Al2MnI8 in C2/m was studied in r²SCAN+U+rVV10, where its average Bader charge of Mn equals 1.22 e, its average Bader charge of Al equals 2.19 e and its average Bader charge of I equals -0.70 e.